First-principles data

According to HSE06, Ge substituting for Ga in Ca2IrGaO6 [C2/m] (1 in 4) has a density of states within about 0.4 eV of the Fermi energy of 0.061 states/eV per atom, a spin polarization near the Fermi level of -99.74 %, a net spin magnetisation per cell of 7 μB and a largest local spin magnetic moment μ_spin of 1.026 μB.

At the r2SCAN-L level, PtPd4Ni4 [I4/mmm] shows a density of states within about 0.4 eV of the Fermi energy of 1.275 states/eV per atom, a spin polarization near the Fermi level of -61.19 % and a largest local spin magnetic moment μ_spin of 0.877 μB.

According to r²SCAN, a Zn-on-Sn substitution (ZnSn) (site 1 of 2) in AuAg12Sn3 [Amm2] (substitution level 1/6) has a density of states within about 0.4 eV of the Fermi energy of 0.286 states/eV per atom.

According to vdW-DF-cx, Hf2Ti2Mn3Ir [Pmmm] has a density of states within about 0.4 eV of the Fermi energy of 0.923 states/eV per atom, a spin polarization near the Fermi level of -30.95 % and a largest local spin magnetic moment μ_spin of 0.538 μB.

According to r²SCAN, a Li-on-Ag substitution (LiAg) (site 1 of 7) in Au3Ag7In2 [P3m1] (substitution level 1/28) has a density of states within about 0.4 eV of the Fermi energy of 0.306 states/eV per atom.

At the N12 level, a Hg-on-Au substitution (HgAu) (next to 2 Au, 3 In and 4 Sb) in Au4In3Sb [Pmm2] (6.25% Hg-doped) shows a density of states within about 0.4 eV of the Fermi energy of 0.345 states/eV per atom.

At the r²SCAN level, a neutral Si antisite on the Ir site (SiIr) in ThIrSi3 [I4mm] (25-atom host supercell) shows a density of states within about 0.4 eV of the Fermi energy of 0.408 states/eV per atom.

According to HSE06, Ga substituting for Sb in HgSbAs [P3m1] (1 in 9) (remark: doubtful) has a density of states within about 0.4 eV of the Fermi energy of 0.208 states/eV per atom.